First-principles data

Sr₂HCl₂F in P-4m2 by r²SCAN -> formation energy per atom -2.7 eV per atom
Sc₄ZrRu in P4/mmm by r²SCAN -> formation energy per atom -0.2 eV per atom